With DFT-PBEsol, we obtain for the Si2CGe (11-20) surface (R3m) (6.7 Å slab) a mean nearest-neighbor separation of 2.006 Å, a slab thickness between the outermost nuclei of 6.709 Å and a shortest nearest-neighbor distance of 1.832 Å.
With DFT-PBEsol, we obtain for a slab cut parallel to the (11-20) plane of ZrWC2 (thickness ≈ 9 Å, indices referred to the ordered cell, Ta substituted for the outermost W) a mean nearest-neighbor separation of 2.153 Å, a thickness d from the bottommost to the topmost atom of 7.975 Å and a substituent–host NN distance in the slab of 2.080 Å.
Calculations on the Ru2GeSi (0 0 1) surface (P2_1) (9.6 Å slab) with DFT-PBE yield a mean nearest-neighbor separation of 2.417 Å, a slab thickness between the outermost nuclei of 8.728 Å and a shortest nearest-neighbor distance of 2.347 Å.
Calculations on an isolated sheet of WSSe (R3m) (4 ML) with PBE+D3(BJ) yield a mean nearest-neighbor separation of 2.454 Å, a thickness d from the bottommost to the topmost atom of 21.97 Å and a mean interlayer spacing ⟨d⟩ of 6.234 Å.
Calculations on a (110) film of Li (about 10 Å thick, with Pb for the outermost Li) with DFT-PBEsol yield a mean nearest-neighbor separation of 2.975 Å, a thickness d from the bottommost to the topmost atom of 7.430 Å and a substituent–host NN distance in the slab of 3.014 Å.
With DFT-PBEsol, we obtain for the In2Ga3As5 (1 0 0) surface (C2) (18.5 Å slab) a mean nearest-neighbor separation of 2.514 Å, a slab thickness between the outermost nuclei of 17.10 Å and a shortest nearest-neighbor distance of 2.432 Å.
With PBE+D3(BJ), we obtain for an isolated sheet of 3R-molybdenum(IV) selenide (4 ML) a mean nearest-neighbor separation of 2.527 Å, a thickness d from the bottommost to the topmost atom of 22.39 Å and a mean interlayer spacing ⟨d⟩ of 6.348 Å.
With DFT-PBEsol, we obtain for the (100) surface of HfNi2Si2 (I4/mmm) (7.4 Å film) a mean nearest-neighbor separation of 2.339 Å, a slab thickness between the outermost nuclei of 6.024 Å and a shortest nearest-neighbor distance of 2.213 Å.
Calculations on the (1 0 0) surface plane of GeSe2 (germanium(IV) selenide) (Fdd2) (9.8 Å slab) with DFT-PBE yield a mean nearest-neighbor separation of 2.372 Å, a slab thickness between the outermost nuclei of 8.565 Å and a shortest nearest-neighbor distance of 2.290 Å.
With DFT (LDA), we obtain for the (10-10) surface of WAl5 (P6322) (8.4 Å film) a mean nearest-neighbor separation of 2.638 Å, a slab thickness between the outermost nuclei of 7.104 Å and a shortest nearest-neighbor distance of 2.569 Å.
Calculations on the (100) surface of MgSiO3 (C2/m) (20.8 Å film) with DFT-PBE yield a mean nearest-neighbor separation of 1.786 Å, a slab thickness between the outermost nuclei of 19.73 Å and a shortest nearest-neighbor distance of 1.630 Å.
With DFT-PBE, we obtain for the Al3InP2Sb2 (0 1 0) surface (Cm) (8.4 Å slab) a mean nearest-neighbor separation of 2.465 Å, a slab thickness between the outermost nuclei of 7.293 Å and a shortest nearest-neighbor distance of 2.329 Å.